Calculated properties

TiNb4Se8 in P63/mmc, double counting: fixed, bands: pbesol, kelvin: 600 by PBEsol+DMFT at 600 K with a fixed double counting, paramagnetic → Eg (DMFT, paramagnetic) 0.0 eV, DMFT quasiparticle mass enhancement m*/mb 1.69, DMFT Sommerfeld coefficient Cel/T per formula unit 17.2 mJ/(mol K²), max. long-lived local moment mz (DMFT, PM phase) 0.63 μ_B, maximum DMFT instantaneous local moment √⟨m_z²⟩ 1.70 μ_B
nickel stannate (NiSnO3) in R-3 by r2SCAN+U+rVV10 → net magnetic moment μ 0.00 μ_B/atom
CuAg2P in P1 by the learned potential PET-MAD, at its own relaxed structure and not DFT's → MLIP-relaxed volume 16.27 A^3/atom, MLFF-predicted E_form after MLFF relaxation -0.013 eV atom⁻¹, ML-potential decomposition energy (negative if stable, all structures relaxed with the same potential) 51 meV atom⁻¹
MgZnBeS3 in R3m by r2SCAN+rVV10 → theoretical direct band gap 3.64 eV